## aqueous [Hf(SO3)(OH)2(H2O)3], pentagonal bipyramidal, singlet, ligand bound by 2 O; ligand, in any protonation state: sulfite
ωB97M-V/SMD//B3LYP-D4 with no outer waters results
lowest Wiberg bond order from Hf to the ligand's O: 0.49
highest Wiberg bond order from Hf to the ligand's O: 0.50
Hf–OH Wiberg bond index (min): 0.76
maximum Hf–OH Wiberg bond index: 0.87
smallest WBI between Hf and a coordinated water molecule: 0.30
largest Wiberg index between hafnium and any aqua ligand: 0.36